TiTaRu2 [P4/mmm, tetragonal] (under an applied pressure of 2 GPa) was studied in DFT (PBEsol), where its theoretical bandgap equals 0.00 eV.

Within DFT (PBEsol), Li2S [Fm-3m, cubic] (lattice fixed to that of Li2Se) is found to have an electron effective mass of 0.43 m_e.

LaSbIn2O6 [P-3m1, trigonal] (under an applied pressure of 1.5 GPa) was studied in HSE06@PBE, where its theoretical bandgap equals 1.67 eV.

BGaAlSb3 [P3m1] was studied in DFT (PBEsol), where its near-Fermi-level density of states (DOS, window half-width ≈ 0.2 eV) equals 0.043 states/eV per atom.

ScGaAl2N4 [Cm, monoclinic] (under an applied pressure of 2.5 GPa) was studied in DFT (PBEsol), where its electron effective mass equals 0.29 m_e.

Within DFT (PBE), cubic perovskite BaTiO3 (under biaxial strain of -4.5% in the (001) plane, other dimensions fixed) is found to have a strain-induced change in total energy of 76.09 meV per atom and a direction-averaged in-plane stress σip (positive for tension) of -22.99 GPa.

Within DFT (PBE), HfGeSi2O8 [P2] is found to have a volume per atom of 10.6 A^3/atom.

PdNiGe2 [P21/c] was studied in DFT (PBE), where its shortest Ni–neighbor distance in the first coordination shell equals 2.399 Å and its longest Ni bond length in the first coordination shell equals 2.946 Å.

Zn3SeTe2 [I-4m2, tetragonal] was studied in DFT (PBEsol), where its Debye temperature ΘD from the average sound velocity equals 236.8 K.

CrPAs [C2/m, monoclinic] (shear strain of +3% between the [010] and [001] directions) was studied in DFT (PBE), where its theoretical bandgap equals 0.00 eV.

Within r²SCAN+rVV10, Mg4HfTiO8 [C2/m, monoclinic] is found to have a volume per atom of 11.1 A^3/atom.

ZrNb5N6 [R32, rhombohedral] (under an applied pressure of 3 GPa) was studied in DFT (PBE), where its volume per atom equals 10.9 A^3/atom.

Within revPBE+D3(BJ), ordered Mg0.5Zn0.5O [R-3m, rhombohedral] ((0001) biaxial strain, ε = +1%) is found to have a strain-induced change in total energy of 1.768 meV per atom and a direction-averaged in-plane stress σip (positive for tension) of 3.401 GPa.

Within DFT-LDA, VGe2Sb [R3m, rhombohedral] (under biaxial strain of +3.6% in the (0001) plane, other dimensions fixed) is found to have a near-Fermi-level density of states (DOS, window half-width ≈ 0.2 eV) of 0.824 states/eV per atom, an average band velocity magnitude at EF of 2.404 10⁵ m/s, a strain-induced change in total energy of 22.42 meV per atom and a direction-averaged in-plane stress σip (positive for tension) of 4.593 GPa.

Within DFT (PBEsol), In2AuGaP4 [Pmm2, orthorhombic] ((100) biaxial strain, ε = -2.4%) is found to have a volume per atom of 22.2 A^3/atom.

Within r2SCAN meta-GGA, W4N3 [I4/mmm, tetragonal] (under an applied pressure of 4 GPa) is found to have a volume per atom of 11.0 A^3/atom.

A sheet of Zr2PtSe6 was studied in HSE06 hybrid DFT, where its theoretical bandgap equals 1.22 eV.

Cs2Rb2Cl3Br [P4mm, tetragonal] (under biaxial strain of +1.6% in the (100) plane, other dimensions fixed) was studied in DFT (PBE), where its strain-induced change in total energy equals 1.825 meV per atom and its direction-averaged in-plane stress σip (positive for tension) equals 0.485 GPa.

Within DFT (PBEsol), Pb3HfTi2O9 [P-3m1, trigonal] is found to have a formation energy from the elements of -2.48 eV/atom.

Within PBE0@PBE, ZnSe [P3m1, trigonal] is found to have a theoretical direct band gap of 3.033 eV. When ZnSe (F-43m) is measured, the band gap is 2.6 eV (0 K).

Within GW (G0W0 from PBE), InBN2 [P-4m2] (+1.5% uniaxial strain along [110]) is found to have a theoretical direct band gap of 1.322 eV.

Within r2SCAN meta-GGA, TiMoCo6 [P-6m2, hexagonal] is found to have a formation energy from the elements of 0.01 eV/atom.

Within DFT (PBEsol), HfNbC2 [P4/mmm, tetragonal] ((001) biaxial strain, ε = +4.5%) (remark: without LO-TO splitting) is found to have a highest Γ-point phonon frequency of 665 1/cm.

Cd2SeTe [P-4m2] (-2.4% biaxial strain in the (001) plane, other dimensions held) was studied in PBE+SOC (remark: without LO-TO splitting), where its highest Γ-point phonon frequency equals 183 1/cm.

Within DFT (PBEsol), YLuO3 [P63/mmc] is found to have a volumetric mass density of 7.170 g/cm^3, a mean nearest-neighbor separation of 2.173 Å, an a-axis length of 3.637 Å, a c-axis lattice parameter of 12.61 Å and a mean Lu-site bond distance (CN = 5) of 2.130 Å.

Within GFN1-xTB (tight binding), zincblende SiC is found to have a theoretical direct band gap of 3.830 eV. In the lab, SiC (F-43m) shows a smallest direct gap of 6.0 eV (cubic, 300 K).

diamond cubic Si was studied in r²SCAN+rVV10, where its theoretical direct band gap equals 2.750 eV. As measured, it has a smallest direct gap of 3.35 eV (diamond, 0 K, at zone centre).

Within DFT (PBEsol), CuAu-ordered AgInSe2 ((110) biaxial strain, ε = +1.5%) is found to have an εzz (z normal to the (110) plane) of -2.350 %.

GeFe2O4 [I41/amd, tetragonal] was studied in PBE+U, where its a-axis length equals 6.040 Å and its c-axis lattice parameter equals 8.510 Å.

Within rSCAN, LaY2LuO6 [Cm, monoclinic] is found to have a theoretical bandgap of 4.07 eV.

SiSe2 [C2] (+1% biaxial strain in the (001) plane) was studied in HSE06@PBE, where its theoretical direct band gap equals 2.463 eV.

TaMoSe2Te2 [P-6m2, hexagonal] was studied in DFT-LDA, where its near-Fermi-level density of states (DOS, window half-width ≈ 0.2 eV) equals 0.843 states/eV per atom.